Calculated properties

We ran GGA-PBEsol on Cu2CdGeSe2Te2 (Fmm2, No. 42) and found that its V/N is 25.2 Å³ per atom.